First-principles data

With r²SCAN ΔSCF on r²SCAN+rVV10 geometries, we obtain for a W atom (in C12H30N4W; bonded to 4 N, and to 2 O of the surface) of reacted W(NtBu)2(NMe2)2 (turned into C12H31N4OW (with OH from the slab, on Hf and O)) on hydroxyl-covered monoclinic HfO2(-111) with OH densities of 2.3 nm⁻² (terminal) and 2.3 nm⁻² (bridging) (adsorbate coverage of 0.57 per nm²) (remark: not checked against measurements; other products may be lower; less sure for a transition metal in a compound) a core-level W 4f7/2 binding-energy shift (relative to W bonded to 4 N in gaseous W(NtBu)2(NMe2)2) of 0.39 eV, an initial-state part of the W 4f7/2 shift (relative to W bonded to 4 N in gaseous W(NtBu)2(NMe2)2) of 1.49 eV and a final-state (screening) part of the W 4f7/2 shift (relative to W bonded to 4 N in gaseous W(NtBu)2(NMe2)2) of -1.10 eV.